nickel impurity at the (11-21)[1-100] symmetric tilt boundary in hexagonal close-packed ruthenium, one impurity atom per 0.84 nm² by RPBE (remark: the same calculation in r2SCAN missed its lab check) => segregation energy from a substitutional site in bulk Ru (negative if bound) (most stable site) -0.37 eV